compound	symmetry	system	functional	result
HfCuSn	P4/nmm, No. 129	Zr-for-Hf substitution (Zr_Hf), 1 in 8	DFT-PBEsol	lattice parameter along the a axis 3.976 Å; cell length c 6.921 Å; mean distance between the dopant and its 9 nearest neighbours 2.995 Å; ΔV/V (per-atom volumes) 0.290 %
CoPt2O6	P-31m	-	DFT-r2SCAN	lattice parameter along the a axis 5.125 Å; cell length c 4.145 Å; crystal density 9.602 g cm⁻³; mean NN distance 1.993 Å; closest atom–atom distance 1.989 Å